Within r2SCAN+U, Sr2NiTaO6 (I4/m, #87) is found to have a G of 78.8 GPa, a Young's modulus of 203 GPa, a Poisson ratio of 0.29, a density of 7.03 g/cm³, a B of 158 GPa and an elastic anisotropy (universal index) of 0.23. YScS2Br2 (Pmm2, #25) was studied in r2SCAN+rVV10, where its calculated E_gap equals 2.52 eV. La2ScPd4Sn3 (P-4m2, #115) was studied in r2SCAN meta-GGA, where its orbital-resolved DOS at E_F for La 5d (eV⁻¹ per La atom) equals 1.12, its orbital-resolved DOS at E_F for La 4f (eV⁻¹ per La atom) equals 0.093, its orbital-resolved DOS at E_F for Sc 3d (eV⁻¹ per Sc atom) equals 1.08, its orbital-resolved DOS at E_F for Pd 4d (eV⁻¹ per Pd atom) equals 0.28, its orbital-resolved DOS at E_F for Sn 5s (eV⁻¹ per Sn atom) equals 0.028 and its orbital-resolved DOS at E_F for Sn 5p (eV⁻¹ per Sn atom) equals 0.61. ZnRu(NH3)4(NO)(OH)Cl4 (Cmc2_1, #36) was studied in r2SCAN+rVV10 shifted to the HSE06 gap, where its long-wavelength index of refraction equals 1.79, its optical dielectric constant equals 3.21, its refractive index at 589 nm equals 1.83, its long-wavelength Δn equals 0.178, its birefringence at 589 nm equals 0.209 and its Abbe no. equals 26. Sm2Zn(SO4)2(TeO3)2 (P-1, #2) was studied in r2SCAN meta-GGA, where its CBM effective mass equals 2.80 m_0. Within r2SCAN+rVV10, Zn4MnSe5 (I-4) is found to have a C11 of 92.6 GPa, a C12 of 47.7 GPa, a C13 of 54.7 GPa, a C33 of 86.1 GPa, a C44 of 35.3 GPa and a C66 of 28.3 GPa. Sc4Ru2RhSn (R-3m) was studied in r2SCAN meta-GGA, where its V_zz at the Sn nucleus equals -0.33 ×10²¹ V/m² and its asymmetry parameter η of the Sn EFG tensor equals 0.00. Within r2SCAN meta-GGA, Y2Mo3O12 (C2/c, #15) is found to have a CBM effective mass of 3.30 m_0. Within r2SCAN+U, Ba3Mn2NbO9 (C2/m, #12) is found to have a Ba 5p PDOS per atom integrated over occupied states of 5.9, an occupied Ba 5p band centre relative to the VBM of -10.64 eV, a Mn 3d PDOS per atom integrated over occupied states of 4.9, an occupied Mn 3d band centre relative to the VBM of -4.10 eV, a Nb 4d PDOS per atom integrated over occupied states of 2.6 and an occupied Nb 4d band centre relative to the VBM of -4.20 eV. BaPt3In4 (P4/mmm) was studied in r2SCAN meta-GGA, where its 400–700 nm absorption cross section per volume of a sphere in water in the small-particle limit equals 26 μm²/μm³ and its 700–1350 nm absorption cross section per volume of a sphere in water in the small-particle limit equals 4.9 μm²/μm³. Within r2SCAN+rVV10, Ba3Pt2Sb3 (Cmcm, #63) is found to have a lightness in the CIE L*a*b* color space of 66, a colour parameter a* of -2, a yellowness (b*) of -6 and a C* value in CIELAB color space of 6. Within r2SCAN meta-GGA, YPtCu (Cmcm, #63) is found to have an unscreened free-carrier plasma energy ħω_p of 3.93 eV, a lowest bare plasma energy over all polarisations of 3.12 eV, a lowest volume plasmon energy E_p of 12.32 eV, a quasi-static Q_LSPR (−ε_1/ε_2) at 633 nm of 0.23, a solar absorptance at zero transmittance of 40 % and a T_lum (film thickness 10 nm) of 33 %. Within r2SCAN+rVV10, CsTl2InCl6 (R-3) is found to have a m_e* in the ab plane of 2.9 m_0 and an electron effective mass along c of 6.3 m_0. Within r2SCAN+U, Ca2FeTeO6 (P-1, #2) is found to have a C11 of 264 GPa, a C12 of 115 GPa, a C13 of 99.8 GPa, a C22 of 171 GPa, a C23 of 102 GPa and a C33 of 203 GPa. Within r2SCAN+rVV10, Na2AgAsS4 (I-4, #82) is found to have an ab-plane hole mass of 0.97 m_0 and a c-axis hole mass m_h,c of 2.9 m_0. LiAlF4 (P2_1/c, #14) was studied in r2SCAN meta-GGA, where its mean Bader effective charge Q_B of Li equals 0.92 e, its mean Bader effective charge Q_B of Al equals 2.64 e and its mean Bader effective charge Q_B of F equals -0.89 e.